Task: estimate the DFT (r2SCAN) result for ThOBr$_2$ (#194).
Answer: calculated electronic band gap 3.5 eV

Q: What does r²SCAN+rVV10 give for HgPt4Se2S3 (C2/c)?
A: The calculated electronic band gap is 1.1 eV.

Task: estimate the r²SCAN+rVV10 result for RbAgZnTe$_2$ (#14).
Answer: calculated electronic band gap 1.4 eV

Q: What does hybrid DFT (HSE06) give for K$_2$Zn(CO$_3$)$_2$ (#166)?
A: The calculated electronic band gap is 5.0 eV.

Task: estimate the DD-r²SCANH with spin-orbit coupling result for BiGeSbO$_6$ (#149).
Answer: calculated electronic band gap 4.0 eV

Task: estimate the DFT (r2SCAN) result for B2 SrCd.
Answer: calculated electronic band gap 0.0 eV

Task: estimate the hybrid DFT (HSE06) result for LiNbF$_6$ (#225).
Answer: calculated electronic band gap 7.4 eV

Task: estimate the DD-RSH-CAM with spin-orbit coupling result for GeO$_2$ (#122).
Answer: calculated electronic band gap 8.6 eV
Experimentally, GeO2 (rutile, P42/mnm) has a band gap of 4.6 eV.

Q: What does HSE06+D3 give for La$_2$Bi$_3$Te$_3$I$_9$ (#157)?
A: The calculated electronic band gap is 2.0 eV.

Q: What does hybrid DFT (HSE06) give for MgMn$_2$Bi$_2$ (#164)?
A: The calculated electronic band gap is 0.3 eV.

Q: What does DFT (r2SCAN) give for LuSbO4 (I41/a)?
A: The calculated electronic band gap is 3.0 eV.

Task: estimate the DFT (r2SCAN) result for LiBaIrH6 (R3m, no. 160).
Answer: calculated electronic band gap 3.5 eV

Task: estimate the DFT (r2SCAN) result for Sr2Ir5B4 (Fmmm).
Answer: calculated electronic band gap 0.0 eV

Task: estimate the hybrid DFT (HSE06) result for GaO (#36).
Answer: calculated electronic band gap 3.0 eV

Q: What does hybrid DFT (HSE06) give for CaTiOF$_4$ (#14)?
A: The calculated electronic band gap is 5.7 eV.

Task: estimate the HSE06+D3 result for BiSI (Pmmn).
Answer: calculated electronic band gap 1.7 eV
Experimentally, BiSI (Pnma) has an optical gap of 1.64 eV (optical absorption).

Q: What does DD-r²SCANH with spin-orbit coupling give for BaZnO$_2$ (#152)?
A: The calculated electronic band gap is 5.0 eV.

Q: What does DFT (r2SCAN) give for K2Pb2Se3 (R3)?
A: The calculated electronic band gap is 1.8 eV.

Task: estimate the DFT (r2SCAN) result for LiSnN (#166).
Answer: calculated electronic band gap 1.4 eV

Task: estimate the DFT (r2SCAN) result for Eu2H3Cl (P-3m1).
Answer: calculated electronic band gap 0.2 eV

Q: What does hybrid DFT (HSE06) give for YOBr (#166)?
A: The calculated electronic band gap is 4.9 eV.

Task: estimate the DD-r²SCANH with spin-orbit coupling result for HgAs$_2$O$_6$ (#162).
Answer: calculated electronic band gap 3.5 eV

Q: What does hybrid DFT (HSE06) give for Li$_2$SO$_4$·H$_2$O (#4)?
A: The calculated electronic band gap is 7.7 eV.

Task: estimate the hybrid DFT (HSE06) result for K$_2$AgBi (#63).
Answer: calculated electronic band gap 1.4 eV